We ran transition-state theory on r²SCAN+rVV10 on the reaction O-H* + RuCpEt(CO)2 → O-Ru(C5H5)(CO)2* + C2H6 (RuCpEt(CO)2 = dicarbonyl(cyclopentadienyl)(ethyl)ruthenium) on a-WO₃ with 4.1 OH/nm² (W native oxide model) (supercell area 1.46 nm², p_gas = 10 Pa) (remark: this method missed its lab check on sticking probabilities; a lower path may exist; one patch of a glass that a learned potential made) and found that its Arrhenius activation energy of the reaction from the adsorbed state (250 °C) is 0.64 eV, its log10 of the prefactor of the reaction from the adsorbed state in s⁻¹ (250 °C) is 13.2, its log10 of the rate constant of the reaction from the adsorbed state in s⁻¹ (250 °C) is 7.0, its log10 of the reverse rate constant in s⁻¹ (250 °C) is -4.7 and its log10 of the reaction probability per collision (250 °C) is -4.4.
We ran DD-PBE0 on HSE06 geometries on the V_Hf defect in tetragonal HfSiO₄ [I4₁/amd] (charge -1, spin 1/2, about C1 symmetry, nucleus: Si with 4 O at 1.58 to 1.66 Å, 3.24 Å from the atom with the most spin) (remark: this charge is never the stable one; the isotropic part lacks core polarization) and found that its isotropic ²⁹Si hyperfine coupling a is 0.71 MHz and its axial ²⁹Si hyperfine coupling b (A∥ = a + 2b) is -0.36 MHz.
We ran LDA on the tetragonal (P42/nmc) phase of HfO₂ doped with Yb on 12.5% of cation sites, with 3.12% of the O sites vacant for charge compensation (zero pressure, one Hf₂₈Yb₄O₆₂ SQS) (remark: the same calculation in r2SCAN+rVV10 missed its lab check; the tetragonal cell is distorted, and is tetragonal only on average) and found that its energy relative to the polar Pca21 phase is -20.7 meV per formula unit.
We ran r²SCAN molecular dynamics on a struck As lattice atom in cubic GaAs [F4̄3m] (single 14.3 eV recoil along [1 0.08 0.09] in a 144-atom cell at 0 K, 4-fold Ga coordination, launched 55° from the vector to a bonded neighbour, initial line of flight passing 1.5 Å from the Ga atom 4.5 Å ahead) and found that its potential energy over the perfect crystal's (at 60.51 fs) is 9.30 eV, its potential energy over the perfect crystal's (at 91.61 fs) is 10.63 eV, its potential energy over the perfect crystal's (at 136.28 fs) is 11.62 eV, its potential energy over the perfect crystal's (at 203.78 fs) is 11.81 eV, its potential energy over the perfect crystal's (at 301.28 fs) is 10.08 eV and its potential energy over the perfect crystal's (at 451.28 fs) is 10.14 eV.